Simulation summary

Formula & Symmetry & System & Method & Remark & Result \\
\hline
CdMg$_3$Te$_4$ & No. 215 & cobalt at an interstitial site, ordered alloy & r2SCAN+rVV10 & - & Bader charge of the Co atom in charge state +2 0.56 e; Bader charge of the Co atom in charge state +1 0.30 e; Bader charge of the Co atom in charge state -1 -0.20 e \\
Al$_3$InAs$_4$ & No. 215 & cobalt substituting for aluminum, ordered alloy & DFT (r2SCAN) & - & Bader charge of the Co atom in charge state +1 0.44 e; Bader charge of the Co atom in charge state -1 0.59 e; Bader charge of the Co atom in charge state -2 0.37 e \\
bare CoO(100) & - & top Co atom (originally bonded to 5 O) carrying 2 Cl and 1 PMe3 (the surface has 2 H on its O atoms), 1.42 nm² cell & r2SCAN+rVV10 & includes a rearrangement of the surface & atomic charge of Co from Bader analysis 1.01 e; Σq_Bader over the ligands -1.19 e; outward displacement Δz of the cobalt atom 1.28 Å; shortest Co-surface bond distance, d$_{min}$ 2.02 Å; no. of Co-surface bonds left 2 \\
ZrHfO$_4$ & No. 2 & cobalt substituting for hafnium, ordered alloy & DFT (r2SCAN) & this charge state isn't settled & Bader charge of the Co atom in charge state +3 1.66 e; Bader charge of the Co atom in charge state +2 1.61 e; Bader charge of the Co atom in charge state 0 1.67 e \\
luzonite-type AlGa$_3$As$_4$ & - & cobalt at an interstitial site, ordered alloy & DFT (r2SCAN) & - & Bader charge of the Co atom in charge state +1 0.35 e; Bader charge of the Co atom in charge state 0 0.15 e; Bader charge of the Co atom in charge state -1 -0.22 e \\